First-principles data

Crystal, Symmetry, Case, Functional, Remark, Maximum zone-center phonon frequency (no LO-TO splitting) [cm^-1]
MgO5Zn4, C2/m, -0.5% biaxial strain parallel to (001), DFT-PBEsol, without LO-TO splitting, 507
As2GaIn3Sb2, Pmm2, -, PET-MAD-S 1.6 (machine-learned potential), without LO-TO splitting, 230
AuTa, P4/mmm, -, DFT-PBEsol, without LO-TO splitting, 151
CuAu-ordered AsGa2Sb, P-4m2, "[110], [001] shear strain component = +2.25%", PET-MAD-S 1.6 (machine-learned potential), without LO-TO splitting, 247